1. amorphous ternary oxide containing indium and zinc in a mole ratio of 2 to 1, In atom (bonded to 5 O at 2.08 to 2.20 Å), pristine, quenched model 8: LAK on r²SCAN geometries (remark: such values missed their lab check, which had only other elements; a learned potential made the glass) ¹¹⁵In nuclear quadrupole coupling constant (C_Q) 128 MHz